Within DFT (r2SCAN), MgZr2Ru5B2 (space group P4/mbm) is found to have a mean Bader basin volume (Mg) of 5.0 Å³, a mean Bader basin volume (Zr) of 12.5 Å³, a mean Bader basin volume (Ru) of 18.1 Å³ and a mean Bader basin volume (B) of 7.7 Å³.
Sc5NiPt4 (space group P4/mmm) was studied in DFT (r2SCAN), where its interband ε2 (0.5 eV) equals 13, its interband ε2 (0.75 eV) equals 7.3, its interband ε2 (1 eV) equals 11, its interband ε2 (1.25 eV) equals 7.7, its interband ε2 (1.5 eV) equals 7.1 and its interband ε2 (2 eV) equals 6.5.
Within DFT (r2SCAN), Ba2SrAl2Sn2 (space group Immm) is found to have an electrons per atom (filled shells, Ba 5p) of 6.0, a band centre from the Fermi level (filled shells, Ba 5p) of -14.31 eV, an electrons per atom (filled shells, Al 3p) of 2.6, a band centre from the Fermi level (filled shells, Al 3p) of -2.52 eV, an electrons per atom (filled shells, Sn 5s) of 1.5 and a band centre from the Fermi level (filled shells, Sn 5s) of -7.37 eV.
Within DFT (r2SCAN), monoclinic RbKAs2O6 (space group C2/c, #15) is found to have a r2SCAN gap without the coupling of 4.11 eV.
Within DFT (r2SCAN), monoclinic Y4Ni2AlGe4 (space group C2/m, #12) is found to have a plasma frequency of 2.60 eV, a rms Fermi velocity of 3.96 ×10⁵ m/s, a resistivity times mean free path of 30.4 ×10⁻¹⁶ Ω m², a lowest plasma frequency of 2.23 eV, a highest plasma frequency of 2.86 eV and a resistivity times mean free path along best axis of 25.5 ×10⁻¹⁶ Ω m².
Pu2Si2O7 (space group C2/m) was studied in r2SCAN+U, where its energy above hull equals 30 meV/atom and its density equals 7.01 g/cm³.
hexagonal Mg6FeGa2 (space group P-62m, #189) was studied in DFT (r2SCAN), where its field gradient Vzz (Fe) equals 1.72 ×10²¹ V/m², its field gradient's asymmetry (Fe) equals 0.37, its field gradient Vzz (Ga) equals 7.15 ×10²¹ V/m², its field gradient's asymmetry (Ga) equals 0.17, its quadrupole coupling size (Ga) equals 29.6 MHz and its highest NQR line (Ga) equals 14.8 MHz.
NaSrB5O9 (space group P21/c) was studied in DFT (r2SCAN), where its quadrupole coupling size (Sr) equals 46.0 MHz and its highest NQR line (Sr) equals 7.63 MHz.
SrAs2Se4 (space group P1) was studied in r2SCAN+rVV10, where its nearest neighbours (As–Se) equals 2.31 Å and its nearest neighbours (Sr–Se) equals 3.04 Å.
Within r2SCAN+U, rhombohedral Mg2FePtO6 (space group R3, #146) is found to have a plasma frequency of 1.27 eV, a rms Fermi velocity of 1.29 ×10⁵ m/s, a resistivity times mean free path of 42.6 ×10⁻¹⁶ Ω m², a lowest plasma frequency of 1.09 eV, a highest plasma frequency of 1.56 eV and a resistivity times mean free path along best axis of 29.8 ×10⁻¹⁶ Ω m².
Within r2SCAN+rVV10, orthorhombic Cs2ReO3Cl3 (space group Pnma, #62) is found to have a bulk over shear modulus of 2.27, a longitudinal sound speed of 2.58 km/s, a transverse sound speed of 1.36 km/s, a mean sound speed of 1.52 km/s, a Debye temperature of 155 K and a minimum lattice thermal conductivity of 0.35 W/(m K).
Within DFT (r2SCAN), tetragonal Zr2Pt3CuSi4 (space group P-4m2, #115) is found to have a resistivity times mean free path along worst axis of 53.6 ×10⁻¹⁶ Ω m².